DFT results

r2SCAN meta-GGA run on Ca2AuZn4Ge3 (space group P-4m2), 197Au Mössbauer spectrum finished: QS(Au) = -1.61 mm/s, Au-site V_zz = -15.2 ×10²¹ V/m², (V_xx − V_yy)/V_zz at the Au site = 0.00
r2SCAN meta-GGA run on GaCuIrSr (space group R3m), 193Ir Mössbauer spectrum finished: QS(Ir) = 3.47 mm/s, Ir-site V_zz = 22.5 ×10²¹ V/m², (V_xx − V_yy)/V_zz at the Ir site = 0.00
r2SCAN meta-GGA run on Ag3IrMg4 (space group P4/mmm), 193Ir Mössbauer spectrum finished: QS(Ir) = 1.36 mm/s, Ir-site V_zz = 8.80 ×10²¹ V/m², (V_xx − V_yy)/V_zz at the Ir site = 0.00
r2SCAN meta-GGA run on Ga12IrLa2 (space group P4/nbm), 193Ir Mössbauer spectrum finished: QS(Ir) = 0.33 mm/s, Ir-site V_zz = 2.14 ×10²¹ V/m², (V_xx − V_yy)/V_zz at the Ir site = 0.00
r2SCAN meta-GGA run on Zn8Pt2Ir (space group Immm), 193Ir Mössbauer spectrum finished: QS(Ir) = -1.63 mm/s, Ir-site V_zz = -10.5 ×10²¹ V/m², (V_xx − V_yy)/V_zz at the Ir site = 0.25
r2SCAN meta-GGA run on Zr2Ir (space group Pnma), 193Ir Mössbauer spectrum finished: QS(Ir) = 2.28 mm/s, Ir-site V_zz = 14.7 ×10²¹ V/m², (V_xx − V_yy)/V_zz at the Ir site = 0.14
r2SCAN meta-GGA run on ZnAuMg (space group Cmcm), 197Au Mössbauer spectrum finished: QS(Au) = 0.78 mm/s, Au-site V_zz = 6.48 ×10²¹ V/m², (V_xx − V_yy)/V_zz at the Au site = 0.92
r2SCAN meta-GGA run on Al3IrNi2Zr3 (space group P-62m), 193Ir Mössbauer spectrum finished: QS(Ir) = 2.35 mm/s, Ir-site V_zz = 15.2 ×10²¹ V/m², (V_xx − V_yy)/V_zz at the Ir site = 0.00
r2SCAN meta-GGA run on AlIr2NiZr3Mg2 (space group Amm2), 193Ir Mössbauer spectrum finished: QS(Ir) = 5.02 mm/s, Ir-site V_zz = 31.6 ×10²¹ V/m², (V_xx − V_yy)/V_zz at the Ir site = 0.43
r2SCAN meta-GGA run on Zn2AuRh (space group P4/mmm), 197Au Mössbauer spectrum finished: QS(Au) = -2.05 mm/s, Au-site V_zz = -19.3 ×10²¹ V/m², (V_xx − V_yy)/V_zz at the Au site = 0.00
r2SCAN meta-GGA run on AuPt4La7 (space group Cm), 197Au Mössbauer spectrum finished: QS(Au) = -1.45 mm/s, Au-site V_zz = -13.5 ×10²¹ V/m², (V_xx − V_yy)/V_zz at the Au site = 0.25
r2SCAN meta-GGA run on IrRh2W (space group Cmcm), 193Ir Mössbauer spectrum finished: QS(Ir) = -0.90 mm/s, Ir-site V_zz = -5.75 ×10²¹ V/m², (V_xx − V_yy)/V_zz at the Ir site = 0.33
r2SCAN+rVV10 run on Sn2AuSb2 (space group Pbam), 197Au Mössbauer spectrum finished: QS(Au) = -0.69 mm/s, Au-site V_zz = -6.02 ×10²¹ V/m², (V_xx − V_yy)/V_zz at the Au site = 0.71
r2SCAN meta-GGA run on IrRb2Te3O12 (space group C2/m), 193Ir Mössbauer spectrum finished: QS(Ir) = -4.06 mm/s, Ir-site V_zz = -25.9 ×10²¹ V/m², (V_xx − V_yy)/V_zz at the Ir site = 0.30
r2SCAN meta-GGA run on Au4PdLa (space group F-43m), 197Au Mössbauer spectrum finished: QS(Au) = -2.32 mm/s, Au-site V_zz = -21.9 ×10²¹ V/m², (V_xx − V_yy)/V_zz at the Au site = 0.00
r2SCAN meta-GGA run on IrWTa14 (space group Cmmm), 193Ir Mössbauer spectrum finished: QS(Ir) = 0.74 mm/s, Ir-site V_zz = 4.24 ×10²¹ V/m², (V_xx − V_yy)/V_zz at the Ir site = 0.93
r2SCAN meta-GGA run on Os3IrK2O12 (space group C2), 193Ir Mössbauer spectrum finished: QS(Ir) = -2.18 mm/s, Ir-site V_zz = -14.1 ×10²¹ V/m², (V_xx − V_yy)/V_zz at the Ir site = 0.09
r2SCAN+rVV10 run on Au2Ce3Sb3 (space group P6_3/mmc), 197Au Mössbauer spectrum finished: QS(Au) = -0.71 mm/s, Au-site V_zz = -6.73 ×10²¹ V/m², (V_xx − V_yy)/V_zz at the Au site = 0.01
r2SCAN meta-GGA run on InAu6Sr2 (space group P-3m1), 197Au Mössbauer spectrum finished: QS(Au) = -1.06 mm/s, Au-site V_zz = -9.76 ×10²¹ V/m², (V_xx − V_yy)/V_zz at the Au site = 0.37
r2SCAN meta-GGA run on Mg2IrSi2 (space group C2/m), 193Ir Mössbauer spectrum finished: QS(Ir) = -2.91 mm/s, Ir-site V_zz = -18.8 ×10²¹ V/m², (V_xx − V_yy)/V_zz at the Ir site = 0.07
r2SCAN meta-GGA run on Mg2Ir3Ge (space group R-3m), 193Ir Mössbauer spectrum finished: QS(Ir) = -4.04 mm/s, Ir-site V_zz = -26.2 ×10²¹ V/m², (V_xx − V_yy)/V_zz at the Ir site = 0.07
r2SCAN+rVV10 run on AuIrBa2N (space group P4/mmm), 197Au Mössbauer spectrum finished: QS(Au) = -0.44 mm/s, Au-site V_zz = -4.11 ×10²¹ V/m², (V_xx − V_yy)/V_zz at the Au site = 0.00
r2SCAN meta-GGA run on Pd4Au4Sn (space group I4/mmm), 197Au Mössbauer spectrum finished: QS(Au) = -0.98 mm/s, Au-site V_zz = -8.76 ×10²¹ V/m², (V_xx − V_yy)/V_zz at the Au site = 0.57
r2SCAN meta-GGA run on ZnAuCu2Sc4 (space group R-3m), 197Au Mössbauer spectrum finished: QS(Au) = 0.06 mm/s, Au-site V_zz = 0.52 ×10²¹ V/m², (V_xx − V_yy)/V_zz at the Au site = 0.00
r2SCAN meta-GGA run on IrY6S5 (space group C2/m), 193Ir Mössbauer spectrum finished: QS(Ir) = 1.28 mm/s, Ir-site V_zz = 8.20 ×10²¹ V/m², (V_xx − V_yy)/V_zz at the Ir site = 0.30
r2SCAN meta-GGA run on Zn2Au2Sr3P4 (space group P-3m1), 197Au Mössbauer spectrum finished: QS(Au) = 6.34 mm/s, Au-site V_zz = 59.7 ×10²¹ V/m², (V_xx − V_yy)/V_zz at the Au site = 0.00
r2SCAN meta-GGA run on Al4Cu2Ir (space group Cmmm), 193Ir Mössbauer spectrum finished: QS(Ir) = 1.24 mm/s, Ir-site V_zz = 7.88 ×10²¹ V/m², (V_xx − V_yy)/V_zz at the Ir site = 0.37
r2SCAN meta-GGA run on Sn4PdIr (space group P4/mmm), 193Ir Mössbauer spectrum finished: QS(Ir) = 0.55 mm/s, Ir-site V_zz = 3.56 ×10²¹ V/m², (V_xx − V_yy)/V_zz at the Ir site = 0.00
r2SCAN meta-GGA run on Zn5AuCu6 (space group Immm), 197Au Mössbauer spectrum finished: QS(Au) = 0.44 mm/s, Au-site V_zz = 3.95 ×10²¹ V/m², (V_xx − V_yy)/V_zz at the Au site = 0.51
r2SCAN meta-GGA run on AuAg3Pd2 (space group P-3m1), 197Au Mössbauer spectrum finished: QS(Au) = -0.34 mm/s, Au-site V_zz = -3.16 ×10²¹ V/m², (V_xx − V_yy)/V_zz at the Au site = 0.00
r2SCAN meta-GGA run on AuIr2Y3 (space group P4/mmm), 197Au Mössbauer spectrum finished: QS(Au) = 0.37 mm/s, Au-site V_zz = 3.44 ×10²¹ V/m², (V_xx − V_yy)/V_zz at the Au site = 0.00
r2SCAN meta-GGA run on Zn3IrNi12 (space group P4/mmm), 193Ir Mössbauer spectrum finished: QS(Ir) = -0.44 mm/s, Ir-site V_zz = -2.88 ×10²¹ V/m², (V_xx − V_yy)/V_zz at the Ir site = 0.00